| Crystal | Symmetry | Case | Functional | Result |
|---|---|---|---|---|
| S5 Se1 Sn3 | P31m, no. 157 | - | TASK | calculated min. direct gap 2.243 eV |
| Br6 Ca1 Ge2 | R-3m, no. 166 | - | r²SCAN+rVV10 | calculated min. direct gap 2.599 eV |
| Ca4PTe2Cl | I4/mmm | - | HSE06 | calculated min. direct gap 2.543 eV |
| ordered Na0.5Li0.5AuPbTe2 | P2, no. 3 | -1% [100] uniaxial strain | HSE06 | calculated min. direct gap 2.033 eV; strain energy 0.290 meV per atom; tension-positive uniaxial stress -0.305 GPa |
| Be1 Cd4 Se3 Te2 | Imm2, no. 44 | - | PBEsol | calculated min. direct gap 0.533 eV |
| Al2 In2 Sb5 Tl1 | Imm2, no. 44 | - | r²SCAN+D3(BJ) | calculated min. direct gap 0.330 eV |
| Cu6SnMoSe4S4 | Imm2 | - | r²SCAN+rVV10 | calculated min. direct gap 0.531 eV |
| Br1 I3 Sn1 | P21, no. 4 | at 1 GPa | rVV10 | calculated min. direct gap 1.230 eV |
| As1 Cd1 Cl6 Tl1 | P312, no. 149 | with the lattice vectors of TlCdSbCl6 | DD-PBE0 | calculated min. direct gap 4.949 eV |
| Sn2GeSi | R3m | - | GW (G₀W₀@r²SCAN) | calculated min. direct gap 0.590 eV |
| NaYSeTe | I212121 | +1.6% biaxial strain in the (001) plane, other dimensions held | TASK | calculated min. direct gap 3.635 eV |
| O6 Pb3 Sn1 | R-3, no. 148 | - | r2SCAN | calculated min. direct gap 1.766 eV |